Calculated properties

amorphous SiO2 surface with an OH density of 4.1 nm⁻², reaction Mo(MeCp)(CO)2(NO) → Mo(MeCp)(CO)(NO)* + CO (Mo(MeCp)(CO)2(NO) = dicarbonyl(methylcyclopentadienyl)(nitrosyl)molybdenum) at a full inhibitor layer of acetic acid (bound by AcOH + OH* → C2H3O2* + H2O; 3.4 per nm²), less one molecule per cell,, 1.45 nm² cell | r2SCAN+rVV10 (remark: not checked against measurements; one patch of a glass that a learned potential made; the slab has a lower form) | reaction energy to the adsorbed products, relative to the separated reactants: 1.03 eV | reaction energy from the separated reactants to the separated products: 1.11 eV
amorphous TiO2 surface with an OH density of 4.1 nm⁻², reaction [C5H7O2]* + TiCl4 → Cl* + [C5H7O2]TiCl3* at a full inhibitor layer of acetylacetone (enol) (bound by Hacac + OH* → C5H7O2* + H2O; 2.0 per nm²), less one molecule per cell,, 1.46 nm² cell | rev-vdW-DF2//r2SCAN+rVV10 (remark: not checked against measurements; one patch of a glass that a learned potential made) | reaction energy to the adsorbed products, relative to the separated reactants: -0.15 eV
hydroxylated (0001) surface of wurtzite ZnO with 5.6 bridging OH groups per nm², reaction [C6H6N]* + MoO2Cl2 → Cl* + [C6H6N]MoO2Cl at a full inhibitor layer of aniline (bound by aniline + OH* → C6H6N* + H2O; 4.9 per nm²), 1.44 nm² cell | r2SCAN+rVV10 (remark: not checked against measurements; other bonds change too; the polar slab has an unscreened field) | reaction energy from the separated reactants to the separated products: -0.61 eV
Ru(0001), with a quarter layer of O in hcp hollows (2×2), reaction HfCp(NMe2)3 → C11H22HfN3* + H* (by C-H scission, on the surface's metal atoms; HfCp(NMe2)3 = (cyclopentadienyl)tris(dimethylamido)hafnium), 1.01 nm² cell | optB88-vdW//r2SCAN+rVV10 (remark: not checked against measurements) | ΔEr for forming the adsorbed products from the non-interacting reactants, with the surface annealed: -1.97 eV
amorphous HfO2 with 6.7 OH per nm², reaction [C6H4N3]* + Hf(NMe2)4 → NMe2* + [C6H4N3]Hf(NMe2)3* (Hf(NMe2)4 = tetrakis(dimethylamido)hafnium) at a full inhibitor layer of benzotriazole (bound by benzotriazole + OH* → C6H4N3* + H2O; 4.2 per nm²), 1.19 nm² cell | rev-vdW-DF2//r2SCAN+rVV10 (remark: not checked against measurements; a product has no bond to the surface, and might desorb; one patch of a glass that a learned potential made) | reaction energy to the adsorbed products, relative to the separated reactants: -0.45 eV
hydrogen-passivated Si0.5Ge0.5(100)-(2×1) surface with a single H on every dimer atom, reaction Si-H* + RuO4 → Si-(RuO4·H)*, 1.22 nm² cell | rev-vdW-DF2//r2SCAN+rVV10 (remark: not checked against measurements; one random arrangement of the alloy) | reaction energy to the adsorbed products, relative to the separated reactants: -2.55 eV
TiN(111) fully covered by F atoms sitting where the next N layer would be, reaction F* + MoOCl4 → Cl* + MoOFCl3, 0.93 nm² cell | optB88-vdW//r2SCAN+rVV10 (remark: not checked against measurements; a structure isn't fully relaxed; other bonds change too; the product isn't quite the equation's) | reaction energy from the separated reactants to the separated products: 2.82 eV
hydroxylated monoclinic ZrO2(-111), with 4.5 bridging OH per nm², carrying the product of Mo(PhEt)2 → Mo(PhEt)* + PhEt, reaction Mo(PhEt)* + H2 → Mo(H2)* + PhEt (with the co-reactant's H-H bond parted), 1.33 nm² cell | HSE06-D3(BJ)//r2SCAN+rVV10 (remark: not checked against measurements; the precursor's own reaction is doubtful) | reaction energy from the separated reactants to the separated products: 1.65 eV | overall reaction energy, separated reactants to separated products (annealed surface): 1.62 eV
amorphous WO3 with 4.1 OH per nm² (a model of tungsten's native oxide), carrying the product of O-H* + Mo(cht)(CO)3 → O-Mo(CO)3(cht·H)*, reaction Mo(CO)3(cht·H)* + H2 → MoH(CO)3* + cht·H2, 1.46 nm² cell | HSE06-D3(BJ)//r2SCAN+rVV10 (remark: not checked against measurements; one patch of a glass that a learned potential made; other bonds change too; the precursor's own reaction is doubtful) | reaction energy to the adsorbed products, relative to the separated reactants: -0.32 eV | reaction energy from the separated reactants to the separated products: 0.65 eV | desorption energy of the gaseous by-product: 0.97 eV
amorphous MoO3 with 4.1 OH per nm² (a model of molybdenum's native oxide), reaction Ru(EtCp)2 → C14H17Ru* + H* (by C-H scission; Ru(EtCp)2 = bis(ethylcyclopentadienyl)ruthenium) at a full inhibitor layer of ethanol (bound by EtOH + OH* → C2H5O* + H2O; 3.4 per nm²), less one molecule per cell,, 1.46 nm² cell | rev-vdW-DF2//r2SCAN+rVV10 (remark: not checked against measurements; one patch of a glass that a learned potential made) | reaction energy to the adsorbed products, relative to the separated reactants: -0.77 eV
4H-SiC(0001), with one H on each top Si atom, reaction Si-H* + Hf(NEtMe)4 → Si-Hf(NEtMe)3* + HNEtMe (Hf(NEtMe)4 = tetrakis(ethylmethylamido)hafnium), 1.56 nm² cell | optB88-vdW//r2SCAN+rVV10 (remark: not checked against measurements; on the hexagonally stacked one of this polytype's two terraces) | reaction energy to the adsorbed products, relative to the separated reactants: -0.10 eV | reaction energy from the separated reactants to the separated products: 0.51 eV | overall reaction energy, separated reactants to separated products (annealed surface): 0.15 eV | desorption energy of the gaseous by-product: 0.61 eV
Mo (110), bare, reaction Hf(MeCp)2Me2 → HfC12H13* + H* + CH3* + CH3* (in which further bonds part too; Hf(MeCp)2Me2 = dimethylbis(methylcyclopentadienyl)hafnium), 1.12 nm² cell | r2SCAN+rVV10 (remark: not checked against measurements; other bonds change too) | reaction energy to the adsorbed products, relative to the separated reactants: -4.19 eV
Cu (111), bare, reaction C2H5S* → C2H4 + SH* at a full inhibitor layer of diethyl disulfide (bound by Et2S2 → 2 C2H5S*; 2.7 per nm²), 1.48 nm² cell | RPBE//r2SCAN+rVV10 (remark: r2SCAN+rVV10 missed its lab check on layers' densities and losses) | ΔE_rxn to the separated products: 0.54 eV
amorphous Al2O3 surface with an OH density of 7.2 nm⁻², reaction [C8H18O3P]H* + MoCl5 → [C8H18O3P]MoCl4* + HCl at a full inhibitor layer of octylphosphonic acid (bound by OctPO3H2 → OctPO3H2*; 4.5 per nm²), 1.11 nm² cell | HSE06-D3(BJ)//r2SCAN+rVV10 (remark: not checked against measurements; a chelated product may be lower; one patch of a glass that a learned potential made; the reference layer relaxed to a lower form; the slab has a lower form) | reaction energy from the separated reactants to the separated products: 1.79 eV
bare cubic TaN(100), distorted, reaction Ru(chd)(CO)3 → C9H7O3Ru* + H* (by C-H scission, on the surface's metal atoms; Ru(chd)(CO)3 = tricarbonyl(1,3-cyclohexadiene)ruthenium), 1.54 nm² cell | rev-vdW-DF2//r2SCAN+rVV10 (remark: not checked against measurements; a structure isn't fully relaxed; its electronic state is in doubt; other bonds change too; the ideal slab's distortion is peculiar to this cell) | reaction energy to the adsorbed products, relative to the separated reactants: -2.44 eV
CoSi2(111) terminating in a Si-Co-Si sandwich layer, without adsorbates, reaction MoO2Cl2 → MoO2Cl* + Cl* at a full inhibitor layer of (dimethylamino)trimethylsilane (bound by SiMe3(NMe2) → SiC5H14N* + H*; 2.7 per nm²), less one molecule per cell,, 1.10 nm² cell | rev-vdW-DF2//r2SCAN+rVV10 (remark: not checked against measurements) | reaction energy to the adsorbed products, relative to the separated reactants: -2.71 eV
bare Pt(111), reaction MoO2Cl2 → MoO2Cl* + Cl* at a full inhibitor layer of butylphosphonic acid (bound by BuPO3H2 → PC4H10O3* + ½ H2; 4.8 per nm²), less one molecule per cell,, 1.67 nm² cell | rev-vdW-DF2//r2SCAN+rVV10 (remark: not checked against measurements; the reference layer relaxed to a lower form) | reaction energy to the adsorbed products, relative to the separated reactants: -1.05 eV
bare NiAl(110), reaction [C6H6N]* + MoO2Cl2 → Cl* + [C6H6N]MoO2Cl at a full inhibitor layer of aniline (bound by aniline → C6H6N* + ½ H2; 4.3 per nm²), 0.92 nm² cell | rev-vdW-DF2//r2SCAN+rVV10 (remark: not checked against measurements) | reaction energy to the adsorbed products, relative to the separated reactants: -1.14 eV | reaction energy from the separated reactants to the separated products: -0.05 eV
amorphous Si3N4 with 4.3×10¹⁴ cm⁻² NH2 and 4.3×10¹⁴ cm⁻² NH, reaction [C2H5S2]* + Ru(tmm)(CO)3 → [C2H5S2]Ru(tmm)(CO)2* + CO (Ru(tmm)(CO)3 = tricarbonyl(trimethylenemethane)ruthenium) at a full inhibitor layer of 1,2-ethanedithiol (bound by ethanedithiol + NH2* → C2H5S2* + NH3; 3.4 per nm²), less one molecule per cell,, 1.16 nm² cell | ωB97M-V//r2SCAN+rVV10 (remark: not checked against measurements; its edge-sharing tetrahedra may be unusually reactive; one patch of a glass that a learned potential made; the reference layer relaxed to a lower form; the slab has a lower form) | reaction energy to the adsorbed products, relative to the separated reactants: 0.07 eV | reaction energy from the separated reactants to the separated products: 0.22 eV
Cl-terminated Si(100)-(2×1), one Cl per surface dimer atom, reaction Mo(PhEt)2 → Mo(PhEt)* + PhEt (Mo(PhEt)2 = bis(ethylbenzene)molybdenum), 1.18 nm² cell | r2SCAN+rVV10 (remark: not checked against measurements; a structure isn't fully relaxed) | reaction energy from the separated reactants to the separated products: 1.03 eV
amorphous InGaZnO4 with 6.9 OH per nm², reaction Ru(PhEt)(Et-chd) → Ru(PhEt)* + Et-chd (Ru(PhEt)(Et-chd) = (1-ethyl-1,4-cyclohexadiene)(ethylbenzene)ruthenium), 1.16 nm² cell | HSE06-D3(BJ)//r2SCAN+rVV10 (remark: not checked against measurements; one patch of a glass that a learned potential made; the slab has a lower form) | reaction energy to the adsorbed products, relative to the separated reactants: -0.43 eV | reaction energy from the separated reactants to the separated products: 0.47 eV | overall reaction energy, separated reactants to separated products (annealed surface): 0.16 eV | desorption energy of the gaseous by-product: 0.91 eV
bare W(110), reaction C2H6Si* → CH3* + CH3Si* at a full inhibitor layer of dichlorodimethylsilane (bound by SiMe2Cl2 → SiC2H6* + 2 Cl*; 2.0 per nm²), 1.48 nm² cell | r2SCAN+rVV10 (remark: this method missed its lab check on layers' densities and losses; other bonds change too; the products may lie far above their lowest places) | E_rxn, adsorbed final state: -0.12 eV
wurtzite CoO(0001) with 5.7 bridging OH per nm² (a model of native cobalt oxide), reaction Mo(NtBu)2(NMe2)2 → Mo(NtBu)2(NMe2)* + NMe2* (Mo(NtBu)2(NMe2)2 = bis(tert-butylimido)bis(dimethylamido)molybdenum), 1.40 nm² cell | HSE06-D3(BJ)//r2SCAN+rVV10 (remark: not checked against measurements) | reaction energy to the adsorbed products, relative to the separated reactants: -1.32 eV
Co (0001), bare, reaction HfCl4 → HfCl3* + Cl* at a full inhibitor layer of trimethoxy(propyl)silane (bound by Si(nPr)(OMe)3 → SiC6H15O3* + ½ H2; 1.4 per nm²), less one molecule per cell,, 1.47 nm² cell | optB88-vdW//r2SCAN+rVV10 (remark: not checked against measurements) | reaction energy to the adsorbed products, relative to the separated reactants: -2.07 eV
H-terminated Ge(100)-(2×1), one H per surface dimer atom, reaction Ge-H* + Si2H6 → Ge-SiH3* + SiH4, 1.28 nm² cell | ωB97M-V//r2SCAN+rVV10 (remark: not checked against measurements; other bonds change too) | reaction energy to the adsorbed products, relative to the separated reactants: -0.67 eV | reaction energy from the separated reactants to the separated products: -0.47 eV | desorption energy of the gaseous by-product: 0.20 eV
bare WC(0001) with an outermost W layer, reaction Ru(dmbd)(CO)3 → Ru(dmbd)(CO)2* + CO* (Ru(dmbd)(CO)3 = tricarbonyl(2,3-dimethylbutadiene)ruthenium), 0.88 nm² cell | r2SCAN+rVV10 (remark: not checked against measurements; other bonds change too) | ΔEr for forming the adsorbed products from the non-interacting reactants, with the surface annealed: -5.33 eV
bare Ir(111), reaction MoO2Cl2 → MoO2Cl* + Cl* at a full inhibitor layer of (dimethylamino)trimethylsilane (bound by SiMe3(NMe2) → SiC5H14N* + ½ H2; 1.9 per nm²), 1.59 nm² cell | rev-vdW-DF2//r2SCAN+rVV10 (remark: not checked against measurements; the inhibitors move aside, over an unknown barrier) | reaction energy to the adsorbed products, relative to the separated reactants: -1.09 eV